Computed values

Within r2SCAN ΔSCF on r2SCAN+rVV10 geometries, an O atom (in C4O4W; bonded to C, and to Rh of the surface) of reacted W(CO)6 (split into C4O4W (on Rh) and 2 × CO (on Rh)) on bare Rh(111) slab (coverage 1.01 per nm²) (remark: its lab check passed, but had no case like this; other products may be lower) is found to have an O 1s core-electron binding energy (CEBE) from E_F on a scale anchored to one measured line of 531.10 eV.
Bis(dimethylamino)dimethylsilane adsorbed on a-Al2O3 with an OH site density of 7.2 sites/nm² (1.11 nm² cell, gas at 10 Pa) was studied in transition-state theory on HSE06-D3(BJ)//r2SCAN+rVV10 (remark: not checked against measurements; one patch of a glass that a learned potential made; the slab has a lower form), where its lg θ_eq for molecular adsorption at 250 °C, with no reactions considered equals -4.7.
the reaction Al(N(CH3)2)2(Cp)* → Al(N(CH3)2)2* + (Cp)* on Al-terminated θ-CuAl2(001) was studied in rev-vdW-DF2 (remark: this method missed its lab check), where its intrinsic activation energy of the surface step, from the adsorbed reactant equals 0.64 eV and its energy of the activated complex relative to the reactant in the gas phase equals -1.97 eV.
A Sn dopant on a Si site complexed with interstitial F (Sn_{Si}–F_{i}) in α-quartz silicon dioxide (space group P3221) (charge 0, spin 1/2, about C1 symmetry, nucleus: Si with 4 O at 1.60 to 1.62 Å, 3.81 Å from the atom with the most spin) was studied in r2SCAN on HSE06 geometries (remark: HSE06, which gave the structure, may spread the hole too far; the isotropic part lacks core polarization), where its isotropic part of the ²⁹Si hyperfine tensor equals 0.52 MHz and its silicon-29 dipolar hyperfine coupling constant (A∥ − A_iso)/2 equals -0.39 MHz.
Within HSE06, polar orthorhombic (Pca21) ZrO2 with Yb on 12.5% of the cation sites and compensating vacancies on 3.12% of the O sites (stress-free, one quasi-random Zr28Yb4O62 cell) (remark: not checked against measurements; the polar phase is strongly distorted; 4f levels left out) is found to have a calculated band-gap energy (counting any defect levels) of 5.25 eV.
Within r2SCAN+rVV10, one Ru atom on free-standing monolayer 1T-SnS2 with one S vacancy in the upper face (remark: this method missed its lab check) is found to have an E_sheet + E_free atom − E_sheet+atom at the most stable site of 6.75 eV, a transition-state energy for penetration relative to the free atom of -3.71 eV, an energy change on moving one Ru atom from the bulk to its most stable site of -0.07 eV, an energy of the penetration transition state referenced to bulk Ru of 2.96 eV, a lowest-energy-site energy with respect to an adatom on the pristine monolayer of -2.03 eV and a saddle-point energy for permeation through the sheet, relative to an adatom on the pristine sheet of 1.01 eV.
The reaction O-H* + TiCl4 → O-TiCl3* + HCl at a full inhibitor layer of aniline (bound by aniline + OH* → C6H6N* + H2O; 2.7 per nm²) on a-TiO2 with an OH site density of 4.1 sites/nm² (1.46 nm² cell, gas at 10 Pa) was studied in transition-state theory on rev-vdW-DF2//r2SCAN+rVV10 (remark: not checked against measurements; one patch of a glass that a learned potential made; with estimated vibrations), where its common logarithm of the net per-site reaction rate in s⁻¹ at 150 °C, competition from other reactions ignored equals 3.6, its common logarithm of the net per-site reaction rate in s⁻¹ at 250 °C, competition from other reactions ignored equals 4.2 and its common logarithm of the net per-site reaction rate in s⁻¹ at 350 °C, competition from other reactions ignored equals 4.2.
Within optB88-vdW//rev-vdW-DF2, the reaction CH2C* → CHC* + H* on Ir(211) (remark: not checked against measurements) is found to have a ΔE of reaction with adsorbates at infinite separation of -0.48 eV.